DFT results

[r²SCAN+rVV10] monoclinic As₃BrHg₂ in C2/c, monoclinic (remark: without LO-TO splitting): top zone-centre optical mode = 263 cm^-1
[r²SCAN] KCuSe in P63/mmc (remark: without LO-TO splitting): top zone-centre optical mode = 189 cm^-1
[r²SCAN] HgV2O6 in C2/m (remark: without LO-TO splitting): top zone-centre optical mode = 978 cm^-1
[r²SCAN] monoclinic NbO₆ScSr₂ in P2₁/c, monoclinic (remark: without LO-TO splitting): top zone-centre optical mode = 813 cm^-1
[r²SCAN] orthorhombic BiO₆Sr₂V in Cmc2₁, orthorhombic (remark: without LO-TO splitting): top zone-centre optical mode = 849 cm^-1
[r²SCAN] monoclinic AsLi in P2₁/c, monoclinic (remark: without LO-TO splitting): top zone-centre optical mode = 364 cm^-1
[r²SCAN+rVV10] rhombohedral S₆Ti₂Zr in R3̄, rhombohedral (remark: without LO-TO splitting): top zone-centre optical mode = 360 cm^-1
[r²SCAN+rVV10] orthorhombic CsNaP₂Pd in Cmcm, orthorhombic (remark: without LO-TO splitting): top zone-centre optical mode = 500 cm^-1
[r²SCAN] NaBa2Nb3O10 in I-4m2 (remark: without LO-TO splitting): top zone-centre optical mode = 950 cm^-1
[r²SCAN] tetragonal LiNaS in P4/nmm, tetragonal (remark: without LO-TO splitting): top zone-centre optical mode = 450 cm^-1
[r²SCAN] tetragonal GeO₆Sr₂Ti in P4/mmm, tetragonal (remark: without LO-TO splitting): top zone-centre optical mode = 798 cm^-1
[r²SCAN] orthorhombic InLiS₄Ti in Imma, orthorhombic (remark: without LO-TO splitting): top zone-centre optical mode = 376 cm^-1
[r²SCAN] tetragonal F₄Tl₂Zn in I4/mmm, tetragonal (remark: without LO-TO splitting): top zone-centre optical mode = 394 cm^-1
[r²SCAN] rhombohedral LiN₄NaTa₂ in R3̄m, rhombohedral (remark: without LO-TO splitting): top zone-centre optical mode = 690 cm^-1
[r²SCAN+rVV10] orthorhombic F₃OTa in Imm2, orthorhombic (remark: without LO-TO splitting): top zone-centre optical mode = 655 cm^-1
[r²SCAN+rVV10] rhombohedral Ni₂S₃Tl in R3̄m, rhombohedral (remark: without LO-TO splitting): top zone-centre optical mode = 380 cm^-1